{"formula": "Pd5ZnSe (palladium zinc selenide)", "sg": "P4/mmm", "xc": "DFT-r2SCAN", "density [g/cm³]": 10.26, "energy above competing phases [meV/atom]": -15, "cohesive energy [eV/atom]": 3.84, "states at Fermi level [per eV per atom]": 0.26}
{"formula": "CsAuO2", "sg": "Cmcm", "xc": "DFT-r2SCAN", "density [g/cm³]": 6.08, "energy above competing phases [meV/atom]": -103, "cohesive energy [eV/atom]": 3.31}
{"formula": "Zr3SiO", "sg": "Cmcm", "xc": "DFT-r2SCAN", "density [g/cm³]": 6.40, "energy above competing phases [meV/atom]": 18, "cohesive energy [eV/atom]": 6.56, "states at Fermi level [per eV per atom]": 0.32}
{"formula": "ZrSi2-type LuGe2", "xc": "DFT-r2SCAN", "density [g/cm³]": 8.83, "energy above competing phases [meV/atom]": 8, "cohesive energy [eV/atom]": 4.60, "states at Fermi level [per eV per atom]": 0.38}